Calculated properties

rhombohedral Ni-Au-Bi compound Ni₃AuBi₈ [R3̄], 197Au Mössbauer effect
functional: r2SCAN meta-GGA
Au quadrupole splitting: 0.84 mm/s
electric field gradient (EFG) V_zz at gold nuclei: 7.92 ×10²¹ V/m²
quadrupole asymmetry parameter for gold: 0.00

tetragonal Ca-Hf-Nb-Ir compound CaHfNbIr₂ [I4̄m2], 193Ir Mössbauer effect
functional: r2SCAN meta-GGA
Ir quadrupole splitting: -3.69 mm/s
electric field gradient (EFG) V_zz at iridium nuclei: -23.7 ×10²¹ V/m²
quadrupole asymmetry parameter for iridium: 0.22

Y6AuTe2 [P-62m], 197Au Mössbauer spectrum
functional: r²SCAN+rVV10
Au quadrupole splitting: 3.05 mm/s
electric field gradient (EFG) V_zz at gold nuclei: 28.7 ×10²¹ V/m²
quadrupole asymmetry parameter for gold: 0.00

Sr4IrAu [P4/mmm], 197Au Mössbauer spectrum
functional: r2SCAN meta-GGA
Au quadrupole splitting: -0.07 mm/s

CuAuGa4 [P4/mmm], 197Au Mössbauer spectrum
functional: r2SCAN meta-GGA
Au quadrupole splitting: -0.81 mm/s
electric field gradient (EFG) V_zz at gold nuclei: -7.64 ×10²¹ V/m²
quadrupole asymmetry parameter for gold: 0.00

monoclinic Ti-Pd-Au compound Ti₂Pd₆Au [C2/m], 197Au Mössbauer effect
functional: r2SCAN meta-GGA
Au quadrupole splitting: -2.40 mm/s
electric field gradient (EFG) V_zz at gold nuclei: -22.2 ×10²¹ V/m²
quadrupole asymmetry parameter for gold: 0.32

hexagonal Y-Fe-Ir compound Y₂Fe₃Ir [P6₃/mmc], 193Ir Mössbauer effect
functional: r2SCAN meta-GGA
Ir quadrupole splitting: -2.82 mm/s
electric field gradient (EFG) V_zz at iridium nuclei: -18.3 ×10²¹ V/m²
quadrupole asymmetry parameter for iridium: 0.00

Rb3IrO4 [I4/mmm], 193Ir Mössbauer spectrum
functional: r2SCAN meta-GGA
Ir quadrupole splitting: 4.13 mm/s
electric field gradient (EFG) V_zz at iridium nuclei: 26.8 ×10²¹ V/m²
quadrupole asymmetry parameter for iridium: 0.00

orthorhombic lutetium iridium germanide (LuIrGe) [Pnma], 193Ir Mössbauer effect
functional: r2SCAN meta-GGA
Ir quadrupole splitting: -2.47 mm/s
electric field gradient (EFG) V_zz at iridium nuclei: -14.2 ×10²¹ V/m²
quadrupole asymmetry parameter for iridium: 0.91

hexagonal rubidium gold telluride (RbAuTe) [P6₃/mmc], 197Au Mössbauer effect
functional: r²SCAN+rVV10
Au quadrupole splitting: 4.26 mm/s
electric field gradient (EFG) V_zz at gold nuclei: 40.1 ×10²¹ V/m²
quadrupole asymmetry parameter for gold: 0.00

orthorhombic Hf₂ZrNiIr₂Al₃ [Amm2], 193Ir Mössbauer effect
functional: r2SCAN meta-GGA
Ir quadrupole splitting: 6.70 mm/s
electric field gradient (EFG) V_zz at iridium nuclei: 43.4 ×10²¹ V/m²
quadrupole asymmetry parameter for iridium: 0.03

monoclinic Cu-Ag-Au compound CuAgAu [C2/m], 197Au Mössbauer effect
functional: r2SCAN meta-GGA
Au quadrupole splitting: 0.79 mm/s
electric field gradient (EFG) V_zz at gold nuclei: 6.80 ×10²¹ V/m²
quadrupole asymmetry parameter for gold: 0.77

CsAuI2Cl2 [P21/c], 197Au Mössbauer spectrum
functional: r²SCAN+rVV10
Au quadrupole splitting: 1.11 mm/s
electric field gradient (EFG) V_zz at gold nuclei: 10.1 ×10²¹ V/m²
quadrupole asymmetry parameter for gold: 0.49

monoclinic NaIr(SO₄)₂ [C2/m], 193Ir Mössbauer effect
functional: r2SCAN meta-GGA
Ir quadrupole splitting: 0.78 mm/s
electric field gradient (EFG) V_zz at iridium nuclei: 4.90 ×10²¹ V/m²
quadrupole asymmetry parameter for iridium: 0.45

tetragonal barium iridium silver germanide (BaIrAgGe) [P4/nmm], 193Ir Mössbauer effect
functional: r2SCAN meta-GGA
Ir quadrupole splitting: 2.67 mm/s
electric field gradient (EFG) V_zz at iridium nuclei: 17.3 ×10²¹ V/m²
quadrupole asymmetry parameter for iridium: 0.00

MgNi2IrO6 [R3], 193Ir Mössbauer spectrum
functional: r2SCAN meta-GGA
Ir quadrupole splitting: 1.09 mm/s
electric field gradient (EFG) V_zz at iridium nuclei: 7.06 ×10²¹ V/m²
quadrupole asymmetry parameter for iridium: 0.00